Calculated properties

SeS (space group P1), electrons
functional: HSE06 + SOC
thermoelectric power at 600 K and a carrier density of 1e+18 cm⁻³: -661 μV K⁻¹
thermoelectric power at 600 K and a carrier density of 1e+19 cm⁻³: -463 μV K⁻¹
thermoelectric power at 600 K and a carrier density of 1e+20 cm⁻³: -274 μV K⁻¹
thermoelectric power at 600 K and a carrier density of 1e+21 cm⁻³: -128 μV K⁻¹

α-BaHfP2O8, hole transport
functional: HSE06 + SOC
thermoelectric power at 300 K and a carrier density of 1e+18 cm⁻³: 724 μV K⁻¹
thermoelectric power at 300 K and a carrier density of 1e+19 cm⁻³: 526 μV K⁻¹
thermoelectric power at 300 K and a carrier density of 1e+20 cm⁻³: 328 μV K⁻¹
thermoelectric power at 300 K and a carrier density of 1e+21 cm⁻³: 134 μV K⁻¹

51R-SiC (space group R3m)
functional: r2SCAN
wavenumber ν̃ of the most intense IR line: 800 cm⁻¹
integrated IR intensity (strongest peak): 1674 km/mol
sum of infrared (IR) band intensities: 2586 km/mol
ωLO,max: 978 cm⁻¹
observed: SiC (3C, F-43m): zone-centre LO phonon 972 cm⁻¹ (bulk value)

barium monogermanide (space group Cmcm), n-type conduction
functional: HSE06 + SOC
maximum S²σ/τ at 300 K: 2.3 ×10¹⁰ W/(m K² s)
maximum S²σ/τ at 600 K: 10 ×10¹⁰ W/(m K² s)
maximum S²σ/τ at 900 K: 20 ×10¹⁰ W/(m K² s)

strontium hexafluorophosphate (space group P-4m2)
functional: r2SCAN
remark: signs depend on the cell's orientation
second-order nonlinear coefficient d31: -0.28 pm/V

CdO (space group P63mc)
functional: r²SCAN + SOC
remark: The undoped crystal's own electrons and holes change the coefficient by 10 μV/K or more up to 10¹⁹ per cm³ at 300 K, up to 10²⁰ at 600 K and up to 10²⁰ at 900 K, and the second set's often at heavier doping and lower temperature too. Those values, of which some even have their sign reversed, hang on the gap, and on giving electrons and holes the same relaxation time. r2SCAN usually makes a gap too narrow. HSE06 gives these bands a gap of 1.03 eV
σa/τ (undoped, 300 K): 0.28 ×10¹⁸ per Ω m s
σa/τ (undoped, 600 K): 1.3 ×10¹⁸ per Ω m s
σa/τ (undoped, 900 K): 3.0 ×10¹⁸ per Ω m s
intrinsic σ/τ along c at 300 K: 0.23 ×10¹⁸ per Ω m s
intrinsic σ/τ along c at 600 K: 1.2 ×10¹⁸ per Ω m s
intrinsic σ/τ along c at 900 K: 2.6 ×10¹⁸ per Ω m s

ZrRh3B (space group Pm-3m), holes
functional: HSE06 + SOC
maximum S²σ/τ at 300 K: 19 ×10¹⁰ W/(m K² s)
maximum S²σ/τ at 600 K: 46 ×10¹⁰ W/(m K² s)
maximum S²σ/τ at 900 K: 72 ×10¹⁰ W/(m K² s)

FeSeO4F (space group C2/c), for T = 300 K
functional: r²SCAN+U
median group velocity of heat-carrying phonons along the direction of highest thermal conductivity: 2.6 km s⁻¹
τ_median of heat carriers along the axis of largest κ: 5.6 ps

GaBa2HP4O14 (space group P-1), hole transport
functional: HSE06 + SOC
thermoelectric power at 600 K and a carrier density of 1e+18 cm⁻³: 768 μV K⁻¹
thermoelectric power at 600 K and a carrier density of 1e+19 cm⁻³: 570 μV K⁻¹
thermoelectric power at 600 K and a carrier density of 1e+20 cm⁻³: 371 μV K⁻¹
thermoelectric power at 600 K and a carrier density of 1e+21 cm⁻³: 173 μV K⁻¹

kolbeckite (ScPO4·2H2O)
functional: HSE06
optical permittivity ε_opt: 2.51
refr. index: 1.58
refractive index anisotropy (Δn): 0.036
normal-incidence reflectance below the band gap: 0.051
electronic polarisability: 9.93 Å³ per formula unit
observed: refractive index 1.59 (kolbeckite, at 589 nm)

CoMoP2 (space group P63/mmc)
functional: r2SCAN
room-temperature resistivity: 27.0 μΩ cm

Zn3Ag2F8 (space group C2/m)
functional: r2SCAN
static relative permittivity: 7.5